- ordered Hf1.5Zr1.5Ru2Ir (space group P4/mmm, No. 123): rev-vdW-DF2 calculated E_g 0.00 eV
- Pd2ZrBaSb2 (space group P-3m1, No. 164): MS-PBEl atomic volume 24.8 Å^3/atom
- YCa3 (space group Cmmm, No. 65): optB88-vdW average DOS within approximately ±0.2 eV of the Fermi level 1.935 states/eV per atom, mean Fermi speed 1.429 10⁵ m/s
- Cu5La (space group F-43m, No. 216): PET-MAD-S 1.6 (machine-learned potential) atomic volume 15.2 Å^3/atom